| Formula | Space group | Functional | V/N [Å^3/atom] |
|---|---|---|---|
| BeCu2GeO4 | I-4 | r2SCAN | 10.2 |